Calculated properties

When the band of the Mo-O stretch of OH bonded to Hf and Mo (one mode per cell) at the reacting site after the step O-MoF5* + H2O → O-MoF4(OH)* + HF (earlier: MoF6 binds at O-H and loses F as HF) on hydroxylated (-111) surface of monoclinic HfO2 with 2.3 terminal OH/nm² and 2.3 bridging OH/nm² (cell covering 1.3 square nanometres) is calculated with rev-vdW-DF2 (remark: not checked against measurements; other bonds also changed, which the equation doesn't show; the product may have lower forms), the IR intensity per cell from the dynamic dipole normal to the surface is 2.1 km/mol.
When the gas-phase ion-pair formation e⁻ + Co(O2CH)2 → Co(O2CH)⁺ + O2CH⁻ + e⁻ is calculated with CCSD(T)//ωB97X-D3(BJ) (remark: not checked against measurements), the 0 K thermochemical threshold energy is 9.17 eV.
We ran DD-PBE0 on HSE06 geometries on a nearest-neighbor Ca_Ga–Vac_O pair in monoclinic gallia (charge +3, spin 1, on the Ga site with 4 O at a mean 1.84 Å and the O site with 3 Ga at a mean 1.91 Å, about C1 symmetry, nucleus: Ga with 4 O at 1.83 to 1.85 Å, 3.32 Å from the atom with the most spin) and found that its ⁶⁹Ga nuclear quadrupole coupling eQV_zz/h is 15.9 MHz and its spin-up minus spin-down electron count in the atom's Voronoi cell is -0.003 electrons.
We ran RPBE on rescaled r2SCAN geometries on He bound to the Al vacancy in trigonal Ni2Al3 in P-3m1 (symmetry-distinct Al site of lowest energy, 5 He–Ni and 3 He–Al contacts) (remark: not checked against measurements; a lower form may have been missed; includes the vacancy's move to another kind of site) and found that its binding energy E_b between the vacancy and the He interstitial (zero-point vibrations omitted, positive if binding is favourable) is 0.05 eV and its vacancy trap binding energy for the helium interstitial (attraction positive, r2SCAN ZPVE included) is 0.09 eV.
We ran r2SCAN+rVV10 on magnesium and hafnium co-doped GaN, hexagonal BN-like polymorph with planarity enforced, 8.33% and 8.33% of cation sites respectively (epitaxially strained to the (0001) plane of the wurtzite phase at -2% biaxial strain, single Ga40Mg4Hf4N48 SQS) and found that its effective coordination number (ECN) of Ga is 3.1, its d_mean(Ga), bond length is 1.827 Å, its effective coordination number (ECN) of Mg is 3.4, its d_mean(Mg), bond length is 1.954 Å, its effective coordination number (ECN) of Hf is 3.9 and its d_mean(Hf), bond length is 2.001 Å.
We ran rev-vdW-DF2 on an ordered monolayer of the thiol C18H38S (R-SH → RS* + H*, R = octadecyl, H* on a surface anion) on bare GeO2(110) in the rutile structure (packing density 2.8 molecules/nm², 1 per supercell) (remark: this kind of calculation missed its lab check; sensitive to the slab's thickness; such changes were mostly too negative) and found that its coating-induced work function change Δφ from the vacuum level shift under flat-band conditions is -1.75 eV.
When an ordered monolayer of C6H6O (R-OH → RO* + H*, R = phenyl, H* on a surface anion) on bare TiO2(110) in the rutile structure is calculated with r2SCAN+rVV10 on rev-vdW-DF2 geometries (remark: this kind of calculation missed its lab check; sensitive to the slab's thickness; at one density or more, not every molecule is bonded to the surface; at one density or more, protons moved, so the layer isn't quite the equation's product), the grafting density giving the lowest per-molecule energy (of 2.61, 3.49 and 5.23) is 2.61 molecules/nm².
We ran transition-state theory on RPBE//r2SCAN+rVV10 on the etch step HBr(g) → Br (on 1 Al) + H (on 1 O), with the surface's O-Al and O-Al parted (HBr splitting its H-Br bond, starting over Al and O) on a-Al2O3 with 7.2 F atoms/nm² (computational cell spanning 1.11 nm² in the surface plane) (remark: not checked against measurements; a lower path may exist; a surface atom is also pulled from its site; one patch of a glass that a learned potential made; the surface is metastable, as it has a lower form) and found that its log₁₀ of the barrier-crossing rate (s⁻¹ per free site) from the gas phase at 600 °C and 1 Torr is 1.6, its log₁₀ of the surface reaction rate constant k (s⁻¹) from the adsorbed state at 25 °C is 5.9 and its log₁₀ of the surface reaction rate constant k (s⁻¹) from the adsorbed state at 250 °C is 9.0.